{"compound": "bare TiN(100)", "system": "reaction [C2F3O2]* + MoCl5 → Cl* + [C2F3O2]MoCl4* at a full inhibitor layer of CF3COOH (bound by CF3COOH → C2O2F3* + ½ H2; 5.6 per nm²), less one molecule per cell,, 1.78 nm² cell, gas at 10 Pa", "method": "transition-state theory on optB88-vdW//r²SCAN+rVV10", "remark": "not checked against measurements; from a constrained structure, not a true saddle; with estimated vibrations", "log10 of the rate constant of the reaction from the adsorbed state in s⁻¹ (400 °C)": -4.9}
{"compound": "amorphous WO3 with 4.1 OH per nm² (a model of tungsten's native oxide)", "system": "reaction O-H* + MoOCl4 → O-MoCl4(OH)*, 1.46 nm² cell, gas at 10 Pa", "method": "transition-state theory on HSE06-D3(BJ)//r²SCAN+rVV10", "remark": "r2SCAN+rVV10 missed its lab check on sticking probabilities; one patch of a glass that a learned potential made; other bonds change too; the saddle may be that of another motion; with estimated vibrations", "log10 of the rate constant of the reaction from the adsorbed state in s⁻¹ (250 °C)": 2.9}
{"compound": "a-MoO3 surface (4.1 OH nm⁻²) representing the native oxide of molybdenum", "system": "reaction C3H9Si* + H2 → C3H10Si + H* at a full inhibitor layer of (dimethylamino)trimethylsilane (bound by SiMe3(NMe2) + H* → SiC3H9* + C2H7N; 2.7 per nm²), 10 Pa gas pressure, 1.46 nm² cell", "method": "transition-state theory on optB88-vdW//r²SCAN+rVV10", "remark": "r2SCAN+rVV10 missed its lab check on layers' densities and losses; one patch of a glass that a learned potential made; with estimated vibrations", "log10 of the rate constant of the reaction from the adsorbed state in s⁻¹ (250 °C)": -11.6}
{"compound": "amorphous SiO2 film surface with an areal OH density of 4.1/nm²", "system": "reaction O-[C2H6ClSi]* + MoO2Cl2 → O-MoOCl2(O[C2H6ClSi])* at a full inhibitor layer of dichlorodimethylsilane (bound by SiMe2Cl2 + H* → SiC2H6Cl* + HCl; 2.8 per nm²), 10 Pa gas pressure, 1.45 nm² cell", "method": "transition-state theory on ωB97M-V//r²SCAN+rVV10", "remark": "not checked against measurements; one patch of a glass that a learned potential made; the slab has a lower form; with estimated vibrations", "log10 of the rate constant of the reaction from the adsorbed state in s⁻¹ (400 °C)": 0.0}
{"compound": "amorphous Ta2O5 film surface with an areal OH density of 4.7/nm²", "system": "reaction O-H* + MoO2Cl2 → O-MoOCl2(OH)* at a full inhibitor layer of bis(dimethylamino)dimethylsilane (bound by SiMe2(NMe2)2 + H* → SiC4H12N* + C2H7N; 3.1 per nm²), less one molecule per cell,, 10 Pa gas pressure, 1.27 nm² cell", "method": "transition-state theory on HSE06-D3(BJ)//r²SCAN+rVV10", "remark": "not checked against measurements; one patch of a glass that a learned potential made; other bonds change too; the slab has a lower form; with estimated vibrations", "log10 of the rate constant of the reaction from the adsorbed state in s⁻¹ (400 °C)": 6.9}
{"compound": "amorphous HfO2 with 6.7 OH per nm²", "system": "reaction O-[C3H9Si]* + HfCl4 → O-HfCl3* + [C3H9Si]Cl at a full inhibitor layer of (dimethylamino)trimethylsilane (bound by SiMe3(NMe2) + H* → SiC3H9* + C2H7N; 2.5 per nm²), less one molecule per cell,, 1.19 nm² cell, gas at 10 Pa", "method": "transition-state theory on rev-vdW-DF2//r²SCAN+rVV10", "remark": "not checked against measurements; one patch of a glass that a learned potential made; with estimated vibrations", "log10 of the rate constant of the reaction from the adsorbed state in s⁻¹ (250 °C)": -8.2}
{"compound": "amorphous Si3N4 with 4.3 NH2 and 4.3 NH per nm²", "system": "reaction Zr(NMe2)4 → ZrC8H24N4* (in which the surface's N-Si bond parts; Zr(NMe2)4 = tetrakis(dimethylamido)zirconium), 1.16 nm² cell, gas at 10 Pa", "method": "transition-state theory on ωB97M-V//r²SCAN+rVV10", "remark": "r2SCAN+rVV10 missed its lab check on sticking probabilities; its edge-sharing tetrahedra may be unusually reactive; one patch of a glass that a learned potential made; the slab has a lower form; with estimated vibrations", "log10 of the rate constant of the reaction from the adsorbed state in s⁻¹ (250 °C)": -1.5}
{"compound": "Si0.5Ge0.5(100)-2×1 surface with one chlorine atom bonded to each end of every dimer", "system": "reaction SiH2Cl2 → SiH2Cl* + Cl* (opening one of the surface's Si-Ge bonds), 10 Pa gas pressure, 1.22 nm² cell", "method": "transition-state theory on ωB97M-V//r²SCAN+rVV10", "remark": "r2SCAN+rVV10 missed its lab check on sticking probabilities; a lower path may exist; one random arrangement of the alloy; with estimated vibrations", "log10 of the rate constant of the reaction from the adsorbed state in s⁻¹ (250 °C)": -11.1}
{"compound": "bare ruthenium(0001)", "system": "reaction Ru(tmm)(CO)3 → Ru(tmm)(CO)3* (between the inhibitors; Ru(tmm)(CO)3 = tricarbonyl(trimethylenemethane)ruthenium) at a full inhibitor layer of acetylacetone (enol) (bound by Hacac → C5H7O2* + ½ H2; 2.5 per nm²), less one molecule per cell,, 10 Pa gas pressure, 1.57 nm² cell", "method": "transition-state theory on rev-vdW-DF2//r²SCAN+rVV10", "remark": "not checked against measurements; from a constrained structure, not a true saddle; the top may be a constrained point on the way into the layer; with estimated vibrations", "log10 of the rate constant of the reaction from the adsorbed state in s⁻¹ (250 °C)": 10.6}
{"compound": "amorphous InGaZnO4 film surface with an areal OH density of 6.9/nm²", "system": "reaction Ru(tmm)(CO)3 → Ru(tmm)(CO)2* + CO (Ru(tmm)(CO)3 = tricarbonyl(trimethylenemethane)ruthenium) at a full inhibitor layer of (dimethylamino)trimethylsilane (bound by SiMe3(NMe2) + H* → SiC3H9* + C2H7N; 3.4 per nm²), 10 Pa gas pressure, 1.16 nm² cell", "method": "transition-state theory on optB88-vdW//r²SCAN+rVV10", "remark": "not checked against measurements; a structure isn't fully relaxed; from a constrained structure, not a true saddle; one patch of a glass that a learned potential made; the slab has a lower form; with estimated vibrations", "log10 of the rate constant of the reaction from the adsorbed state in s⁻¹ (250 °C)": -23.9}
{"compound": "hydroxylated ZrO2(-111) in the monoclinic phase, with 4.5 bridging OH/nm²", "system": "reaction Ru(tmm)(CO)3 → Ru(tmm)(CO)2* + CO (Ru(tmm)(CO)3 = tricarbonyl(trimethylenemethane)ruthenium) at a full inhibitor layer of acetic acid (bound by AcOH + OH* → C2H3O2* + H2O; 4.5 per nm²), 10 Pa gas pressure, 1.33 nm² cell", "method": "transition-state theory on rev-vdW-DF2//r²SCAN+rVV10", "remark": "not checked against measurements; from a constrained structure, not a true saddle; with estimated vibrations", "log10 of the rate constant of the reaction from the adsorbed state in s⁻¹ (250 °C)": -22.4}
{"compound": "amorphous Al2O3 film surface with an areal OH density of 7.2/nm²", "system": "reaction O-H* + MoCl5 → O-MoCl4* + HCl at a full inhibitor layer of benzenethiol (bound by PhSH + OH* → C6H5S* + H2O; 2.7 per nm²), less one molecule per cell,, 10 Pa gas pressure, 1.11 nm² cell", "method": "transition-state theory on HSE06-D3(BJ)//r²SCAN+rVV10", "remark": "not checked against measurements; its electronic state is in doubt; one patch of a glass that a learned potential made; the slab has a lower form; with estimated vibrations", "log10 of the rate constant of the reaction from the adsorbed state in s⁻¹ (400 °C)": 1.5}
{"compound": "Si(100)-(2×1), with one H on each dimer atom", "system": "reaction Si-H* + Si3H8 → Si-SiH(SiH3)2* + H2, 1.18 nm² cell, gas at 10 Pa", "method": "transition-state theory on optB88-vdW//r²SCAN+rVV10", "remark": "r2SCAN+rVV10 missed its lab check on sticking probabilities; with estimated vibrations", "log10 of the rate constant of the reaction from the adsorbed state in s⁻¹ (250 °C)": -8.4}
{"compound": "bare tungsten(110)", "system": "reaction HfCp(NMe2)3 → Hf(C5H5)(NMe2)2* + NMe2* (HfCp(NMe2)3 = (cyclopentadienyl)tris(dimethylamido)hafnium) at a full inhibitor layer of hexanethiol (bound by HexSH → C6H13S* + ½ H2; 6.1 per nm²), less one molecule per cell,, 10 Pa gas pressure, 1.48 nm² cell", "method": "transition-state theory on rev-vdW-DF2//r²SCAN+rVV10", "remark": "not checked against measurements; from a constrained structure, not a true saddle; the inhibitors move aside, over an unknown barrier; the reference layer relaxed to a lower form; with estimated vibrations", "log10 of the rate constant of the reaction from the adsorbed state in s⁻¹ (250 °C)": -79.4}
{"compound": "Cu2O(100) slab with 5.6 bridge-bonded OH per nm² (native Cu oxide model)", "system": "reaction butanal → C4H7O* + H* (as an enolate), 10 Pa gas pressure, 1.43 nm² cell", "method": "transition-state theory on optB88-vdW//r²SCAN+rVV10", "remark": "r2SCAN+rVV10 missed its lab check on sticking probabilities; a lower path may exist; with estimated vibrations", "log10 of the rate constant of the reaction from the adsorbed state in s⁻¹ (250 °C)": -3.3}
{"compound": "amorphous TiO2 film surface with an areal OH density of 4.1/nm²", "system": "reaction Ru(tmm)(CO)3 → Ru(tmm)(CO)2* + CO (Ru(tmm)(CO)3 = tricarbonyl(trimethylenemethane)ruthenium) at a full inhibitor layer of pyridine (bound by pyridine + H* → C5H6N*; 1.4 per nm²), less one molecule per cell,, 10 Pa gas pressure, 1.46 nm² cell", "method": "transition-state theory on rev-vdW-DF2//r²SCAN+rVV10", "remark": "not checked against measurements; an unconfirmed saddle; one patch of a glass that a learned potential made; with estimated vibrations", "log10 of the rate constant of the reaction from the adsorbed state in s⁻¹ (250 °C)": -3.7}